Simulation summary

When BaAuGa2Ge [I-4m2] is calculated with r²SCAN, the plasma energy ħω_p is 3.59 eV, the √⟨v_F²⟩ is 5.72 ×10⁵ m/s, the λ × ρ0 is 22.8 ×10⁻¹⁶ Ω m², the smallest intraband plasma frequency is 2.50 eV, the maximum plasma frequency is 4.03 eV and the ρλ product along the best axis is 19.0 ×10⁻¹⁶ Ω m².
We ran r²SCAN on PuB4 [P4/mbm] and found that its imaginary dielectric function ε2 (interband only) at 0.5 eV is 29, its imaginary dielectric function ε2 (interband only) at 0.75 eV is 28, its imaginary dielectric function ε2 (interband only) at 1 eV is 26, its imaginary dielectric function ε2 (interband only) at 1.25 eV is 24, its imaginary dielectric function ε2 (interband only) at 1.5 eV is 27 and its imaginary dielectric function ε2 (interband only) at 2 eV is 19.
We ran r²SCAN on BaCF [C2/m] and found that its average volume per atom is 22 Å^3/atom.
When AuSn5Te4 [I4/mmm] is calculated with r2SCAN+rVV10, the ρλ along the worst axis is 27.9 ×10⁻¹⁶ Ω m².
We ran r²SCAN on Ag6SiF12 [R-3] and found that its local magnetic moment on Ag is 0.22 μ_B.
We ran r²SCAN on PdPtB [P2/m] and found that its G is 51.0 GPa, its elastic modulus is 142 GPa, its Poisson coefficient is 0.39, its mass density is 13.4 g/cc, its bulk modulus of elasticity is 207 GPa and its universal elastic anisotropy index is 2.0.
When TiVO4 [Cm] is calculated with r2SCAN+U, the average vanadium spin moment with its induced spin polarisation included is 1 μ_B.
When C8H8O6Zn [C2/c] is calculated with r2SCAN+rVV10, the average QTAIM atomic volume of Zn is 10.4 Å^3, the average QTAIM atomic volume of H is 3.7 Å^3, the average QTAIM atomic volume of C is 9.6 Å^3 and the average QTAIM atomic volume of O is 15.7 Å^3.
We ran r2SCAN+rVV10 on KGa2Cl7 [Pna21] and found that its electric field gradient (EFG) Vzz at potassium nuclei is -0.59 ×10²¹ V/m², its EFG asymmetry parameter η at the K site is 0.93, its abs(CQ) for K is 0.864 MHz and its highest zero-field quadrupole resonance frequency of the K nuclei is 0.491 MHz.
We ran r²SCAN on Ba6CuAg3 [P2_1/m] and found that its mean atoms-in-molecules (AIM) charge on Ba is 0.87 e, its mean atoms-in-molecules (AIM) charge on Cu is -1.27 e and its mean atoms-in-molecules (AIM) charge on Ag is -1.32 e.
We ran HSE06 on RbTbCdBr6 [P-31c] (remark: 4f levels left out) and found that its calculated energy band gap is 4.7 eV.
We ran r2SCAN+rVV10 shifted to the HSE06 gap on NOCl [P21/c] and found that its direct absorption onset at α = 1 μm⁻¹ is 2.79 eV, its calculated absorption onset energy minus bandgap is 0.04 eV, its direct absorption onset at α = 10 μm⁻¹ is 3.27 eV, its α_direct at λ = 589 nm is 0.00 per μm and its η_max of an ideal 0.5 μm thick solar cell (direct transitions only) is 6.9 %.
We ran r²SCAN on Zn [P6_3/mmc] and found that its reflectivity at 450 nm is 84 %, its reflectivity at 550 nm is 81 %, its reflectivity at 633 nm is 75 % and its reflectivity at 650 nm is 74 %.
We ran r2SCAN+U+rVV10 on Cs2LiNiI6 [P-3m1] and found that its EFG asymmetry parameter η at the Ni site is 0.00, its abs(CQ) for Ni is 0.280 MHz, its highest zero-field quadrupole resonance frequency of the Ni nuclei is 0.140 MHz, its electric field gradient (EFG) Vzz at iodine nuclei is 39.9 ×10²¹ V/m², its EFG asymmetry parameter η at the I site is 0.05 and its abs(CQ) for I is 664 MHz.
When C3H19NNa2O12P2 [P-1] is calculated with r2SCAN+rVV10, the me* (13° from [100]) is 0.73 mₑ, the electron effective mass at 16° from [111] is 0.95 mₑ and the electron effective mass at 13° from [01−1] is 1.6 mₑ.
We ran HSE06 on HgGeF6 [R-3] and found that its calculated energy band gap is 4.9 eV.
We ran r2SCAN+U on Mn3V2Si3O12 [P-1] and found that its manganese 3d occupation number per atom is 5.2, its barycentre of the filled part of the Mn 3d band referenced to the valence band edge Ev is -3.37 eV, its vanadium 3d occupation number per atom is 3.1, its barycentre of the filled part of the V 3d band referenced to the valence band edge Ev is -2.52 eV, its silicon 3p occupation number per atom is 0.9 and its barycentre of the filled part of the Si 3p band referenced to the valence band edge Ev is -6.40 eV.
We ran r²SCAN on Co2NiCuN [P4/mmm] and found that its mean atoms-in-molecules (AIM) charge on Co is 0.55 e, its mean atoms-in-molecules (AIM) charge on Ni is 0.34 e, its mean atoms-in-molecules (AIM) charge on Cu is -0.06 e and its mean atoms-in-molecules (AIM) charge on N is -1.37 e.
When Ag3Ga2Al6 [R-3m] is calculated with r²SCAN, the ρλ along the worst axis is 14.4 ×10⁻¹⁶ Ω m².
We ran r2SCAN+rVV10 on Na3Sr2PaSe6 [C2/m] and found that its VB1–VB2 splitting is 0.17 eV.
We ran r2SCAN+U on SrMg30CrO32 [P4/mmm] and found that its hull distance is 59 meV/atom and its mass density is 3.72 g/cc.
When C14H14Sn [P-1] is calculated with r2SCAN+rVV10, the mean atoms-in-molecules (AIM) charge on Sn is 1.57 e, the mean atoms-in-molecules (AIM) charge on C is -0.14 e and the mean atoms-in-molecules (AIM) charge on H is 0.03 e.
When CaNiF4 [C2/c] is calculated with r2SCAN+U, the hull distance is 63 meV/atom and the mass density is 3.48 g/cc.
When Heusler CeCu2In is calculated with r²SCAN, the DOS at EF is 0.82 per eV per atom.
We ran HSE06 on Ni2ScSnO6 [R3] and found that its calculated energy band gap is 0.0 eV.
When K2UBr6 [P-31m] is calculated with r2SCAN+rVV10, the local magnetic moment on U is 1.96 μ_B.
When Sb4O6I [C2/m] is calculated with r2SCAN+rVV10, the electric field gradient (EFG) Vzz at iodine nuclei is 47.0 ×10²¹ V/m², the EFG asymmetry parameter η at the I site is 0.14, the abs(CQ) for I is 783 MHz and the highest zero-field quadrupole resonance frequency of the I nuclei is 234 MHz.
When Cs3KNa2Bi2 [P3m1] is calculated with r2SCAN+rVV10 shifted to the HSE06 gap, the refractive index perpendicular to the c axis at 589 nm is 3.12 and the refractive index at 589 nm for light polarized along c is 3.40.
We ran r²SCAN on Gd3In [Pm-3m] and found that its average QTAIM atomic volume of Gd is 25.3 Å^3 and its average QTAIM atomic volume of In is 40.7 Å^3.
We ran r²SCAN on Cu2AuGa [Pmmn] and found that its average QTAIM atomic volume of Cu is 11.7 Å^3, its average QTAIM atomic volume of Au is 19.3 Å^3 and its average QTAIM atomic volume of Ga is 12.5 Å^3.
We ran r²SCAN on ScPd2Al4 [Pnma] and found that its σ_abs/V for a small spherical nanoparticle in water at λ = 400–700 nm is 17 μm²/μm³ and its σ_abs/V for a small spherical nanoparticle in water at λ = 700–1350 nm is 5.7 μm²/μm³.
When K2UBrCl6 [P1] is calculated with r2SCAN+U, the electron effective mass at 2° from the b axis is 4.7 mₑ and the electron effective mass at 5° from [10−1] is 34 mₑ.